Q: What does r2SCAN-D4//ωB97X-D3(BJ) give for the reaction of SiH<sub>2</sub>I<sub>2</sub> with (CH<sub>3</sub>)<sub>3</sub>CNH<sub>2</sub> to form SiHI<sub>2</sub>NHC(CH<sub>3</sub>)<sub>3</sub> and H<sub>2</sub> in the gas phase?
A: The reaction enthalpy ΔH<sub>r</sub> (298 K) is -62.3 kJ/mol.